We ran hybrid DFT (HSE06) on selenium migrating along Si⁰-Si²⁺-O (entry 10, with 2.40 Å Si-Si bond and 135° Si-O-Si angle) at the model C interface between (110) silicon and SiO₂ and found that its activation energy for migration is 1.75 eV. When interfacial Si migration in Si(110)/SiO₂ (model G, entry 7, route Si(0)-Si(+3)-O, Si-Si = 2.42 Å, Si-O-Si = 128 deg, strain = -3.0%) is calculated with PET-MAD (a learned potential), the activation energy for migration is 0.98 eV.